Simulation summary

Calculations on In$_{2}$SeS (Pmn2$_{1}$) with DFT-LDA yield a hole effective mass m$_{h}$* harmonically averaged over directions of 0.574 m_e.
Calculations on LaSc$_{2}$GaO$_{6}$ (R3) with GGA-PBEsol yield a hole effective mass m$_{h}$* harmonically averaged over directions of 1.758 m_e, a G$_{Hill}$ of 70.14 GPa, a VRH Young's modulus of 184.2 GPa, an elastic modulus C$_{11}$ of 294.5 GPa, an elastic modulus C$_{12}$ of 147.1 GPa and an elastic modulus C$_{13}$ of 99.46 GPa.
Calculations on W3S4Se2 (Cm) with DFT-LDA yield a hole effective mass m$_{h}$* harmonically averaged over directions of 0.683 m_e.
With GGA-PBEsol, we obtain for Tl$_{3}$VSeS$_{3}$ (R3m) a hole effective mass m$_{h}$* harmonically averaged over directions of 0.789 m_e and a Tl$_{3}$VSe$_{4}$–Tl$_{3}$VS$_{4}$ mixing energy (I$\bar{4}$3m endmembers as reference) of -1.297 meV/atom.
With r2SCAN+D3(BJ), we obtain for zinc-blende CdS (F$\bar{4}$3m) a hole effective mass m$_{h}$* harmonically averaged over directions of 0.352 m_e. As measured, CdS (phase not stated) has a hole mass of 0.8 m_e (weighted average).
With GGA-PBEsol, we obtain for Ga$_{3}$AsP$_{2}$O$_{12}$ (C2) (remark: doubtful) a hole effective mass m$_{h}$* harmonically averaged over directions of 3.561 m_e.
Calculations on a 2D slab of epsilon-InSe (1-layer slab) with PBE+D3(BJ) yield a hole effective mass m$_{h}$* harmonically averaged over directions of 4.774 m_e.
Calculations on a 2D slab of Hf$_{2}$ZrTi$_{2}$S$_{10}$ (C2) (2-layer) with PBE+D3(BJ) yield a hole effective mass m$_{h}$* harmonically averaged over directions of 0.217 m_e.
With GGA-PBE, we obtain for Mg2GeSiN4 (P21) a hole effective mass m$_{h}$* harmonically averaged over directions of 1.637 m_e.
With PBEsol+U, we obtain for MgZnF$_{4}$ (P$\bar{4}$2$_{1}$m) a hole effective mass m$_{h}$* harmonically averaged over directions of 3.106 m_e.
With r²SCAN, we obtain for Hf$_{2}$Sn$_{2}$S$_{5}$O$_{3}$ (Cm) (remark: doubtful) a hole effective mass m$_{h}$* harmonically averaged over directions of 1.013 m_e.
Calculations on a 2D slab of Sb$_{2}$Te$_{3}$ (R$\bar{3}$m) (1-layer slab) with revPBE+D3 yield a hole effective mass m$_{h}$* harmonically averaged over directions of 0.257 m_e.